Task: estimate the PBEsol result for Ta-site Ir impurity at the mixed dislocation (b = 1/2⟨111⟩, character angle 71°) in Ta (elemental tantalum) [Im-3m] (b = 1/2⟨111⟩, ξ ∥ ⟨111⟩, (110) glide plane, defect repeated periodically every 8.5 Å along the line) (remark: the same calculation in r2SCAN missed its lab check).
Answer: defect–dislocation binding energy, positive for attraction 0.24 eV

Q: What does HSE06 on r²SCAN geometries give for interstitial zirconium atom at the Frank partial dislocation bounding an extrinsic stacking fault in Si (elemental silicon) [Fd-3m] (Burgers vector 1/3⟨111⟩, line along ⟨110⟩, fault plane (111), core structure: 5/7 ring, with every atom fourfold, one defect per 15.4 Å of line) (remark: the same calculation in r2SCAN missed its lab check)?
A: The E_b to the dislocation (E_b > 0 attractive), E_F − E_VBM = 0.19 eV is 1.58 eV and the E_b to the dislocation (E_b > 0 attractive), E_F − E_VBM = 0.8 eV is 1.88 eV.

Q: What does r2SCAN give for Cu interstitial at the Te-core 30° Shockley partial dislocation in CdTe (cadmium(II) telluride) [F-43m] (Burgers vector 1/6⟨112⟩, line direction ⟨110⟩, glide plane (111), lowest-energy core found, one defect per 18.5 Å of line) (remark: this method missed its lab check in Si; includes the potential of a charged line, which depends on the cell)?
A: The E_b to the dislocation (q = +1, E_b > 0 attractive) is 1.20 eV.

Task: estimate the dielectric-dependent r²SCAN hybrid on r²SCAN geometries result for C on the Si sublattice at the C-terminated core of the 30° basal-plane Shockley partial in SiC (carborundum) [P63mc] (4H polytype, Burgers vector 1/3⟨1-100⟩, line along ⟨11-20⟩, glide plane (0001), core structure: glide set, with its core atoms paired along the line, one defect per 12.3 Å of line) (remark: the same calculation in r2SCAN missed its lab check in Si).
Answer: E_b to the dislocation (q = 0, E_b > 0 attractive) 0.67 eV

Q: What does dielectric-dependent r²SCAN hybrid on r²SCAN geometries give for interstitial F atom at the Ga-type core of a perfect 60-degree dislocation in GaAs (gallium monoarsenide) [F-43m] (Burgers vector 1/2⟨110⟩, line along ⟨110⟩, glide plane (111), core structure: glide set, with a 5/7 ring and a single period, one defect per 16.0 Å of line) (remark: the same calculation in r2SCAN missed its lab check in Si; includes the potential of a charged line, which depends on the cell)?
A: The E_b to the dislocation (q = -1, E_b > 0 attractive) is 1.42 eV.